## Pd₄GeSi₃ (P2₁/m)
PBEsol results
average distance from the Pd site to its 10 nearest neighbors: 2.671 angstrom